DFT results

compound, symmetry, functional, remark, energy of mixing from Ni2P and Co2P in the P-62m structure [meV/atom]
hexagonal CoNiP, "P-62m, hexagonal", DFT (LDA), doubtful: it includes the strain energy of another functional's geometry, -14.22